Within r²SCAN, La3Cu4Ga2 (C2/m, #12) is found to have a colour CIELAB (L*) of 81, a colour CIELAB (a*) of -1, a colour CIELAB (b*) of 9 and a colour CIELAB (C*) of 9. Ba2IrZn2 (C2/m, #12) was studied in r²SCAN (remark: metallic, and in good metals electrons carry most of the heat), where its bulk over shear modulus equals 1.94, its longitudinal sound speed equals 2.66 km/s, its transverse sound speed equals 1.47 km/s, its mean sound speed equals 1.64 km/s, its Debye temperature equals 158 K and its minimum lattice thermal conductivity equals 0.33 W/(m K). RbKPuCl6 (Cc, #9) was studied in r2SCAN+U, where its mean Bader charge (Rb) equals 0.89 e, its mean Bader charge (K) equals 0.90 e, its mean Bader charge (Pu) equals 2.28 e and its mean Bader charge (Cl) equals -0.68 e. Within r2SCAN+rVV10, Tl2Hg3Te4 (C2/c, #15) is found to have an energy above hull of 0.0 meV/atom, a cohesive energy of 2.12 eV/atom, a density of 8.72 g/cm³ and a formation energy with spin-orbit coupling of -0.221 eV/atom. MgMnGa2O6 (R3, #146) was studied in r2SCAN+U, where its electrons per atom (filled shells, O 2p) equals 5.0 and its band centre from the valence band top (filled shells, O 2p) equals -2.23 eV. Ca2RhZn6 (P-3m1, #164) was studied in r²SCAN, where its field gradient Vzz (Zn) equals -3.78 ×10²¹ V/m², its field gradient's asymmetry (Zn) equals 0.31, its quadrupole coupling size (Zn) equals 11.1 MHz and its highest NQR line (Zn) equals 3.28 MHz. Within r²SCAN, ErGa (Cmcm, #63) is found to have a site moments without 4f moments (Er) of 0.08 μB. Within r²SCAN, HfTa2Rh5 (Pbam, #55) is found to have a field gradient Vzz (Hf) of 8.37 ×10²¹ V/m², a field gradient's asymmetry (Hf) of 0.51, a quadrupole coupling size (Hf) of 682 MHz, a highest NQR line (Hf) of 142 MHz, a field gradient Vzz (Ta) of -4.28 ×10²¹ V/m² and a field gradient's asymmetry (Ta) of 0.49. Within r²SCAN, CaYPd5Ge2 (P4/mmm) is found to have a mean Bader charge (Ca) of 1.35 e, a mean Bader charge (Y) of 1.85 e, a mean Bader charge (Pd) of -0.60 e and a mean Bader charge (Ge) of -0.11 e. Sc5CoBi2 (Pbam) was studied in r²SCAN, where its states at Fermi level with spin-orbit coupling equals 0.42 per eV per atom. Zr4IrCu3 (R-3m, #166) was studied in r²SCAN (remark: metallic, and in good metals electrons carry most of the heat), where its bulk over shear modulus equals 3.65, its longitudinal sound speed equals 4.64 km/s, its transverse sound speed equals 2.08 km/s, its mean sound speed equals 2.35 km/s, its Debye temperature equals 269 K and its minimum lattice thermal conductivity equals 0.73 W/(m K). CaYAg2 (P4/mmm, #123) was studied in r²SCAN, where its shear modulus equals 22.8 GPa, its Young's modulus equals 60.2 GPa, its Poisson ratio equals 0.32, its density equals 5.93 g/cm³, its hydrostatic bulk modulus equals 56.7 GPa and its universal anisotropy index equals 0.22.